- clean (110) facet of W, reaction [C4H7O]* + MoO2Cl2 → Cl* + [C4H7O]MoO2Cl* at a full inhibitor layer of butanal (bound by butanal → C4H7O* + ½ H2; 4.0 per nm²), 1.48 nm² supercell: r²SCAN+rVV10 r‡(Mo–O) for the reacting atoms 2.32 angstrom, r‡(Mo–Cl) for the reacting atoms 2.75 angstrom, r‡(Cl–W) for the reacting atoms 2.71 angstrom, r‡(O–W) for the reacting atoms 2.19 angstrom
- clean (110) facet of Mo, reaction MoOF4 → MoF4* + O* at a full inhibitor layer of aniline (bound by aniline → C6H6N* + ½ H2; 2.6 per nm²), 1.54 nm² supercell: r²SCAN+rVV10 (remark: an unconfirmed saddle) shorter forming-or-breaking Mo-O distance at the TS 2.07 angstrom, TS Mo···O distance, longer reacting contact 2.93 angstrom
- amorphous SiO2 with 4.1 OH per nm², reaction MoF6 → MoF5* + F* at a full inhibitor layer of bis(dimethylamino)dimethylsilane (bound by SiMe2(NMe2)2 + H* → SiC4H12N* + C2H7N; 2.1 per nm²), less one molecule per cell,, 1.45 nm² cell: r²SCAN+rVV10 (remark: one patch of a glass that a learned potential made; the reference layer relaxed to a lower form; the slab has a lower form) r‡(Mo–O) for the reacting atoms 1.93 angstrom, r‡(F–Si) for the reacting atoms 1.66 angstrom, r‡(Mo–F) for the reacting atoms 2.30 angstrom, r‡(O–Si) for the reacting atoms 2.36 angstrom
- monoclinic ZrO2(-111), hydroxylated (4.5 bridging OH per nm²), reaction MoCl5 → MoCl4* + Cl* at a full inhibitor layer of acetic acid (bound by AcOH + OH* → C2H3O2* + H2O; 4.5 per nm²), 1.33 nm² supercell: r²SCAN+rVV10 (remark: an unconfirmed saddle; other bonds change too) r‡(Mo–O) for the reacting atoms 2.66 angstrom, r‡(Cl–Zr) for the reacting atoms 3.11 angstrom, r‡(Mo–Cl) for the reacting atoms 2.33 angstrom, r‡(O–Zr) for the reacting atoms 2.42 angstrom
- amorphous Ta2O5 with 4.7 OH per nm², reaction MoCl5 → MoCl4* + Cl* at a full inhibitor layer of (dimethylamino)trimethylsilane (bound by SiMe3(NMe2) + H* → SiC3H9* + C2H7N; 3.9 per nm²), less one molecule per cell,, 1.27 nm² cell: r²SCAN+rVV10 (remark: an unconfirmed saddle; one patch of a glass that a learned potential made; the slab has a lower form) r‡(Mo–O) for the reacting atoms 2.04 angstrom, r‡(Cl–Ta) for the reacting atoms 2.90 angstrom, r‡(Mo–Cl) for the reacting atoms 2.41 angstrom, r‡(O–Ta) for the reacting atoms 2.27 angstrom
- amorphous Si3N4, surface groups: 4.3 NH2/nm² + 4.3 NH/nm², reaction [C2H3O2]* + MoCl5 → Cl* + [C2H3O2]MoCl4 at a full inhibitor layer of acetic acid (bound by AcOH + NH2* → C2H3O2* + NH3; 4.3 per nm²), less one molecule per cell,, 1.16 nm² supercell: r²SCAN+rVV10 (remark: one patch of a glass that a learned potential made; the slab has a lower form) r‡(Mo–O) for the reacting atoms 2.12 angstrom, r‡(Cl–Si) for the reacting atoms 2.72 angstrom, r‡(Mo–Cl) for the reacting atoms 2.33 angstrom, r‡(O–Si) for the reacting atoms 2.39 angstrom
- amorphous Al2O3 with 7.2 OH per nm², reaction MoF6 → MoF5* + F* at a full inhibitor layer of butylphosphonic acid (bound by BuPO3H2 + OH* → PC4H10O3* + H2O; 5.4 per nm²), less one molecule per cell,, 1.11 nm² cell: r²SCAN+rVV10 (remark: an unconfirmed saddle; one patch of a glass that a learned potential made; the reference layer relaxed to a lower form; the slab has a lower form) r‡(Mo–O) for the reacting atoms 2.57 angstrom, r‡(F–Al) for the reacting atoms 2.49 angstrom, r‡(Mo–F) for the reacting atoms 1.94 angstrom, r‡(O–Al) for the reacting atoms 1.74 angstrom
- a-TiO2 with a surface OH coverage of 4.1 per nm², reaction [C2H3O2]* + MoCl5 → Cl* + [C2H3O2]MoCl4* at a full inhibitor layer of acetic acid (bound by AcOH + OH* → C2H3O2* + H2O; 4.1 per nm²), less one molecule per cell,, 1.46 nm² supercell: r²SCAN+rVV10 (remark: an unconfirmed saddle; one patch of a glass that a learned potential made; other bonds change too) r‡(Mo–O) for the reacting atoms 2.23 angstrom, r‡(Cl–Ti) for the reacting atoms 2.32 angstrom, r‡(Mo–Cl) for the reacting atoms 3.13 angstrom, r‡(O–Ti) for the reacting atoms 2.40 angstrom
- a-InGaZnO4 with a surface OH coverage of 6.9 per nm², reaction MoO2Cl2 → MoO2Cl* + Cl* at a full inhibitor layer of aniline (bound by aniline + OH* → C6H6N* + H2O; 4.3 per nm²), 1.16 nm² supercell: r²SCAN+rVV10 (remark: an unconfirmed saddle; one patch of a glass that a learned potential made; the slab has a lower form) r‡(Mo–O) for the reacting atoms 1.93 angstrom, r‡(Cl–Zn) for the reacting atoms 2.33 angstrom, r‡(Mo–Cl) for the reacting atoms 2.69 angstrom, r‡(O–Zn) for the reacting atoms 2.25 angstrom
- amorphous HfO2 with 6.7 OH per nm², reaction MoCl5 → MoCl4* + Cl* at a full inhibitor layer of butylphosphonic acid (bound by BuPO3H2 + OH* → PC4H10O3* + H2O; 3.3 per nm²), 1.19 nm² cell: r²SCAN+rVV10 (remark: an unconfirmed saddle; one patch of a glass that a learned potential made) r‡(Mo–O) for the reacting atoms 2.00 angstrom, r‡(Cl–Hf) for the reacting atoms 3.16 angstrom, r‡(Mo–Cl) for the reacting atoms 2.55 angstrom
- bare TiN(100), reaction [C5H7O2]* + Mo(NMe2)4 → NMe2* + [C5H7O2]Mo(NMe2)3* (Mo(NMe2)4 = tetrakis(dimethylamido)molybdenum) at a full inhibitor layer of acetylacetone (enol) (bound by Hacac → C5H7O2* + ½ H2; 3.4 per nm²), less one molecule per cell,, 1.78 nm² cell: r²SCAN+rVV10 (remark: an unconfirmed saddle; other bonds change too) r‡(Mo–O) for the reacting atoms 2.07 angstrom, r‡(N–Ti) for the reacting atoms 2.57 angstrom, r‡(Mo–N) for the reacting atoms 2.28 angstrom
- clean (111) facet of Pt, reaction [C2H3O2]* + MoCl5 → Cl* + [C2H3O2]MoCl4* at a full inhibitor layer of acetic acid (bound by AcOH → C2H3O2* + ½ H2; 7.2 per nm²), less one molecule per cell,, 1.67 nm² supercell: r²SCAN+rVV10 r‡(Mo–O) for the reacting atoms 1.93 angstrom, r‡(Mo–Cl) for the reacting atoms 2.42 angstrom, r‡(Cl–Pt) for the reacting atoms 2.99 angstrom
- clean (111) facet of Cu, reaction [C2H5O]* + MoO2Cl2 → Cl* + [C2H5O]MoO2Cl at a full inhibitor layer of ethanol (bound by EtOH → C2H5O* + ½ H2; 4.7 per nm²), 1.48 nm² supercell: r²SCAN+rVV10 r‡(Mo–O) for the reacting atoms 2.01 angstrom, r‡(Mo–Cl) for the reacting atoms 3.75 angstrom, r‡(Cl–Cu) for the reacting atoms 2.26 angstrom
- clean (0001) facet of Ru, reaction MoO2Cl2 → MoOCl2* + O* at a full inhibitor layer of pyridine (bound by pyridine → pyridine*; 2.5 per nm²), 1.57 nm² supercell: r²SCAN+rVV10 r‡(Mo–O) for the reacting atoms 2.46 angstrom, r‡(Mo–Ru) for the reacting atoms 2.99 angstrom, r‡(O–Ru) for the reacting atoms 2.18 angstrom